At the HSE06 hybrid DFT level, a defect pair of fluorine in an interstitial position and niobium on the zirconium site in monoclinic ZrO2 (charge +1, spin 1/2, about C1 symmetry, nucleus: Nb with 7 O at 1.91 to 2.33 Å, part of the defect, 3.91 Å from the atom with the most spin) (remark: not checked against measurements; a lower, rearranged state exists) shows a quadrupole coupling eQVzz/h of ⁹³Nb of -81.4 MHz and a field-gradient asymmetry η of 0.43.